Formula & Space group & System & Functional & Remark & E$_{form}$ [eV] \\
\hline
ordered Zr$_{0.25}$Ti$_{0.75}$Au & No. 99 & neutral oxygen interstitial defect, 32-atom supercell, referenced to the pure elements & hybrid DFT (HSE06) & doubtful: it includes the strain energy of another functional's geometry & -4.53 \\